Calculated properties

## LiCuClBr (space group P3m1, trigonal), (11-20) surface plane, 9.7 Å film
PBE results
electron affinity: 2.97 eV